Simulation summary

Q: What does DD-PBE0 on HSE06 geometries give for N on C's site next to a vacancy of C in C (Fd-3m) (charge -2, spin 1/2, about Cs symmetry, nucleus: C with 4 C at 1.48 to 1.55 Å, 1.48 Å from the atom with the most spin, mean of 2 alike)?
A: The carbon-13 contact hyperfine coupling is -14.4 MHz, the ¹³C anisotropic hyperfine parameter b (A∥ = a + 2b) is 0.92 MHz and the spin-up minus spin-down electron count in the atom's Voronoi cell is -0.004 electrons.

Task: estimate the PBEsol on HSE06 geometries result for a vacancy of C next to a vacancy of Si in 3C-SiC (F-43m) (3C polytype, charge -1, spin 1/2, about Cs symmetry, nucleus: C with 3 Si at 1.83 Å, with the most spin).
Answer: carbon-13 contact hyperfine coupling 102 MHz, ¹³C anisotropic hyperfine parameter b (A∥ = a + 2b) 45.3 MHz and spin-up minus spin-down electron count in the atom's Voronoi cell 0.526 electrons

Task: estimate the PBEsol on HSE06 geometries result for the C_{i}-N_{i} associate in Si (charge 0, spin 1/2, about Cs symmetry, nucleus: C with 3 Si at 1.79 to 1.84 Å, part of the defect and with the most spin).
Answer: carbon-13 contact hyperfine coupling 26.1 MHz, ¹³C anisotropic hyperfine parameter b (A∥ = a + 2b) 30.4 MHz and spin-up minus spin-down electron count in the atom's Voronoi cell 0.354 electrons

Task: estimate the r2SCAN on HSE06 geometries result for interstitial C in beta-Ga2O3 (C2/m) (charge +3, spin 1/2, about Cs symmetry, nucleus: C with 3 O at 1.35 to 1.37 Å, part of the defect and with the most spin) (remark: this charge is never the stable one; in a test radical the isotropic part was over 25% off the all-electron value).
Answer: carbon-13 contact hyperfine coupling 380 MHz and ¹³C anisotropic hyperfine parameter b (A∥ = a + 2b) 66.3 MHz

Q: What does r2SCAN on HSE06 geometries give for the C_{O}-F_{i} associate in monoclinic HfO2 (charge 0, spin 1/2, on the O site with 3 Hf at a mean 2.08 Å, about C1 symmetry, nucleus: C with 1 O at 1.44 Å and 3 Hf at 2.21 to 2.53 Å, part of the defect and with the most spin) (remark: a lower, rearranged state exists; in a test radical the isotropic part was over 25% off the all-electron value)?
A: The carbon-13 contact hyperfine coupling is 134 MHz and the ¹³C anisotropic hyperfine parameter b (A∥ = a + 2b) is 65.6 MHz.

Task: estimate the DD-PBE0 on HSE06 geometries result for the B_{Si}-C_{O} associate in α-quartz SiO2 (P3_221) (charge 0, spin 1/2, about C1 symmetry, nucleus: C with 1 O at 1.38 Å, 1 B at 1.55 Å and 1 Si at 1.85 Å, part of the defect and with the most spin).
Answer: carbon-13 contact hyperfine coupling 93.6 MHz, ¹³C anisotropic hyperfine parameter b (A∥ = a + 2b) 74.2 MHz and spin-up minus spin-down electron count in the atom's Voronoi cell 0.761 electrons

Task: estimate the DD-PBE0 on HSE06 geometries result for C on Si's site next to a vacancy of N in beta-Si3N4 (P63/m) (charge 0, spin 1/2, on the N site with 3 Si at a mean 1.73 Å, about Cs symmetry, nucleus: C with 3 N at 1.45 to 1.46 Å, part of the defect and with the most spin).
Answer: carbon-13 contact hyperfine coupling 251 MHz, ¹³C anisotropic hyperfine parameter b (A∥ = a + 2b) 70.2 MHz and spin-up minus spin-down electron count in the atom's Voronoi cell 0.625 electrons

Q: What does HSE06 hybrid DFT give for the C_{Si}-v_{Si} associate in zinc-blende SiGe (an ordered alloy, charge -1, spin 1/2, about Cs symmetry, nucleus: C with 4 Ge at 2.07 to 2.09 Å, part of the defect, 4.51 Å from the atom with the most spin) (remark: the ground state is unsure; may be spin-contaminated; rough, as it's sensitive to the k-mesh)?
A: The carbon-13 contact hyperfine coupling is -26.1 MHz and the ¹³C anisotropic hyperfine parameter b (A∥ = a + 2b) is -2.56 MHz.